Simulation summary

bare W(110), reaction HfCl4 → HfCl3* + Cl* at a full inhibitor layer of butylsilane (bound by SiH3(nBu) → SiC4H11* + ½ H2; 4.7 per nm²), 1.48 nm² cell
functional: rev-vdW-DF2//r2SCAN+rVV10
remark: not checked against measurements; from a constrained structure, not a true saddle; other bonds change too; the top may be a constrained point on the way into the layer
transition-state energy relative to the separated reactants: 1.25 eV
transition-state destabilization by the inhibitor (positive if raised), inhibited minus uninhibited surface at their respective best sites: 3.87 eV

amorphous HfO2 with 6.7 OH per nm², reaction C5H9O2* + H2O → tBuCOOH + OH* at a full inhibitor layer of pivalic acid (bound by tBuCOOH + OH* → C5H9O2* + H2O; 3.3 per nm²), 1.19 nm² cell
functional: HSE06-D3(BJ)//r2SCAN+rVV10
remark: r2SCAN+rVV10 missed its lab check on layers' densities and losses; a higher saddle may lie on the way; one patch of a glass that a learned potential made
transition-state energy relative to the separated reactants: 0.26 eV

clean (100)-oriented TiN surface, reaction Co(CO)3(NO) → O* + C3CoNO3* at a full inhibitor layer of aniline (bound by aniline → C6H6N* + ½ H2; 4.5 per nm²), 1.78 nm² cell, gas at 10 Pa
functional: transition-state theory on r2SCAN+rVV10
remark: not checked against measurements; with estimated vibrations
log10(r_net / s⁻¹) per site at 150 °C, competing reactions neglected: -22.3
log10(r_net / s⁻¹) per site at 250 °C, competing reactions neglected: -18.5
log10(r_net / s⁻¹) per site at 350 °C, competing reactions neglected: -15.8

α-cristobalite SiO2(101) surface with 4.9 NH2 groups per nm², methoxo(methyl)bis(methylcyclopentadienyl)hafnium adsorbed, 1.63 nm² cell
functional: transition-state theory on ωB97M-V//r2SCAN+rVV10
remark: not checked against measurements; the slab has a lower form; the surface is metastable, as it has a lower form
E_a(molecular desorption, 250 °C) in the Arrhenius rate law: 0.94 eV
log10(k_des/s⁻¹) for molecular desorption at 150 °C: 7.4
log10(k_des/s⁻¹) for molecular desorption at 250 °C: 9.5
log10(k_des/s⁻¹) for molecular desorption at 350 °C: 11.0
log10(k_des/s⁻¹) for molecular desorption at 450 °C: 12.0

Ru (0001), bare, bis(ethylcyclopentadienyl)ruthenium adsorbed on a full inhibitor layer of 1,3-diisopropylimidazol-2-ylidene (bound by IiPr → C9H15N2* + ½ H2; 1.9 per nm²), less one molecule per cell,, 1.57 nm² cell, gas at 10 Pa
functional: transition-state theory on r2SCAN+rVV10
remark: not checked against measurements; with estimated vibrations
lg θ_eq for molecular adsorption at 250 °C, with no reactions considered: -4.1

bare Cu(110), reaction [C6H6N]* + MoCl5 → Cl* + [C6H6N]MoCl4* at a full inhibitor layer of aniline (bound by aniline → C6H6N* + ½ H2; 3.7 per nm²), 1.08 nm² cell, gas at 10 Pa
functional: transition-state theory on rev-vdW-DF2//r2SCAN+rVV10
remark: not checked against measurements; a lower path may exist; an unconfirmed saddle; each molecule is taken to wait as the bound ion; the adsorbed precursor is ionized, so this holds only at about one per cell; the product can fall back, so it assumes a further step that takes 1 s; with estimated vibrations
log10(r_net / s⁻¹) per site at 250 °C, competing reactions neglected: -6.0
log10(r_net / s⁻¹) per site at 400 °C, competing reactions neglected: -7.9
log10(r_net / s⁻¹) per site at 550 °C, competing reactions neglected: -9.0